compound; symmetry; case; theory; E_vac − E_VBM [eV]
GaAl3N3P; P3m1; (11-20) surface, 6.6 Å film; DFT-PBEsol; 5.00